Calculated properties

wurtzite-type Al₀.₆₇Sc₀.₃₃N with zinc substituted on 4.17% and silicon on 4.17% of the cation sites, cell and ions relaxed to zero stress, single Al₂₈Sc₁₆Si₂Zn₂N₄₈ SQS cell | r2SCAN+rVV10 | mean Born effective charge of Zn (perpendicular to c): 1.77 e | mean Born effective charge of Zn (along c): 1.88 e | mean Born effective charge of N (perpendicular to c): -2.75 e | mean Born effective charge of N (along c): -2.93 e
cation-deficient wurtzite Zn₀.₆₇Mg₀.₃₃O with 2.08% of cation sites vacant to compensate Ti on 2.08% of cation sites, cell and ions relaxed to zero stress, single Zn₃₀Mg₁₆TiO₄₈ SQS cell | r2SCAN+rVV10 | mean Born effective charge of Zn (perpendicular to c): 2.02 e | mean Born effective charge of Zn (along c): 2.06 e | mean Born effective charge of Mg (perpendicular to c): 1.90 e | mean Born effective charge of Mg (along c): 1.98 e | mean Born effective charge of Ti (perpendicular to c): 3.49 e | mean Born effective charge of Ti (along c): 3.94 e
wurtzite-type ZnO with calcium substituted on 25% of the cation sites, (0001)-oriented film at -3% biaxial strain, single Zn₃₆Ca₁₂O₄₈ special quasirandom structure | r2SCAN+rVV10 | mean Born effective charge of Zn (perpendicular to c): 2.00 e | mean Born effective charge of Zn (along c): 2.09 e | mean Born effective charge of Ca (perpendicular to c): 2.28 e | mean Born effective charge of Ca (along c): 2.33 e | mean Born effective charge of O (perpendicular to c): -2.07 e | mean Born effective charge of O (along c): -2.15 e
wurtzite polymorph of ZnO, σ = 0 | r2SCAN+rVV10 | mean Born effective charge of Zn (perpendicular to c): 2.09 e | mean Born effective charge of Zn (along c): 2.14 e | mean Born effective charge of O (perpendicular to c): -2.09 e | mean Born effective charge of O (along c): -2.14 e
wurtzite ZnO with Mg on 16.7% of the cation sites, (0001) film at -2% biaxial strain, one quasi-random Zn40Mg8O48 cell | r2SCAN+rVV10 | mean Born effective charge of Zn (perpendicular to c): 2.02 e | mean Born effective charge of Zn (along c): 2.12 e | mean Born effective charge of Mg (perpendicular to c): 1.91 e | mean Born effective charge of Mg (along c): 1.95 e | mean Born effective charge of O (perpendicular to c): -2.00 e | mean Born effective charge of O (along c): -2.09 e